Simulation summary

DFT-r2SCAN gives Ge1 Pt1 (C2221) a density of 13.00 g cm⁻³, an E_coh of 5.22 eV/atom and a density of states at the Fermi level of 0.361 per eV per atom. DFT-r2SCAN gives the B1 Pd4 Sr1(10-10) surface (P6/mmm) a surface energy of 1.35 J/m2. DD-RSH-CAM gives Al2 Mg1 O24 Si10 (P1) a calculated DD-RSH-CAM Eg(min. direct) − Eg(fundamental) of 0.00 eV. DFT-HSE06 predicts that B4O3N2 (Cm) has a calculated energy band gap of 5.53 eV. r2SCAN+rVV10 predicts that Ca1 In2 S4 (Fddd) has an E_f of -1.23 eV/atom. r2SCAN+rVV10 gives Li1 P3 (Pmn21) a net magnetic moment μ of 0.00 Bohr magnetons per atom. DFT-r2SCAN predicts that C8 Hf2 Sc4 Sn1 Ta4 (P2/m) has a density of 9.11 g cm⁻³, an E_hull (compound itself excluded from the hull) of 73 meV/atom, an E_coh of 7.38 eV/atom and a density of states at the Fermi level of 0.32 per eV per atom. DFT-r2SCAN gives C1 Nb1 Ti1 (P3m1) a density of 6.22 g cm⁻³, an E_hull (compound itself excluded from the hull) of 69 meV/atom, an E_coh of 6.87 eV/atom and a density of states at the Fermi level of 0.55 per eV per atom. DFT-r2SCAN predicts that Ga8Ge (Fmmm) has an E_f of 0.14 eV/atom. DD-r2SCANH with spin-orbit coupling gives ordered Hg0.5Zn0.5Sn0.5Ge0.5P2 (I-4) a calculated energy band gap of 1.36 eV. DFT-r2SCAN predicts that Ba1 Mg1 O4 Si1 (P213) has a density of 3.77 g cm⁻³, an E_hull (compound itself excluded from the hull) of 70 meV/atom and an E_coh of 5.94 eV/atom. DFT-r2SCAN gives Br1 La4 P1 Sc4 Se10 (P1) a K0 of 63 GPa. DFT-r2SCAN predicts that La3 O12 Ti4 (Pmma) (nonmagnetic calculation) has an E_f of -3.57 eV/atom. DFT-r2SCAN gives BiS3Cl3 (P-3) a volume per atom of 31.9 Å^3/atom. r2SCAN+rVV10 gives N10 O1 P6 Zn1 (C2/m) a K0 of 179 GPa. DFT-r2SCAN predicts that a neutral vacancy on the selenium sublattice (VSe) in Al1 Mg1 Sc1 Se4 (Imma) (under selenium-rich conditions) has a formation enthalpy of 2.81 eV. r2SCAN+rVV10 gives Cl2 In1 Li3 Se2 (P-4m2) an E_f of -1.55 eV/atom. r2SCAN+rVV10 predicts that Ni3IrGe4 (Pm) has a density of 9.92 g cm⁻³, an E_hull (compound itself excluded from the hull) of 7 meV/atom, an E_coh of 5.13 eV/atom and a density of states at the Fermi level of 0.27 per eV per atom. When ZnSnAs2 (I-42d) is measured, the density is 5.53 g/cm³ (chalcopyrite, pycnometric). r2SCAN+rVV10 gives chalcopyrite ZnSnAs2 (I-42d) a density of 5.55 g cm⁻³, an E_hull (compound itself excluded from the hull) of -98 meV/atom and an E_coh of 3.07 eV/atom. DFT-r2SCAN gives K1 La1 O8 Sr1 V2 (R3m) a volume per atom of 14.0 Å^3/atom. DFT-r2SCAN predicts that Mo1 N8 Zr7 (Fm-3m) has a modulus of rigidity of 161 GPa and an elastic modulus (E) of 402 GPa. DFT-r2SCAN gives NbRh5 (Cmmm) a volume per atom of 14.3 Å^3/atom. DFT-r2SCAN predicts that As3 Ba4 F4 Mg4 Sb1 (P4mm) has a volume per atom of 24.0 Å^3/atom. DFT-r2SCAN gives C2 Sc1 Zr1 (R-3m) an E_f of -0.66 eV/atom.